Compound; System; Functional; Result
the transition state of the gas-phase ligand exchange Ir(acac)(cod) + SiH(CH3)3 → IrH(cod) + Si(CH3)3(OC(CH3)(CHC(CH3)(O))); "singlet path, step 2 of 2; acac: acetylacetonate, cod: 1,5-cyclooctadiene"; ωB97X-D3(BJ); "Si-O distance (bond that the reaction forms) 1.77 Å; Si-O Mayer bond order (bond that the reaction forms) 0.70"
second transition state in the aqueous cleavage of the Si-O bond of Si(OH)2-O in the ring Si(OH)2O(SiH2O)3 (a cluster model of SiO2) by H3PO4 with H3O⁺; "3 further explicit waters, etchant at 1 mol/L, its parts already together, associative path; at this point: H transfer"; B3LYP-D4/C-PCM; "Si-O distance (bond to the leaving group) 1.645 Å; magnitude of the imaginary frequency 523 cm-1"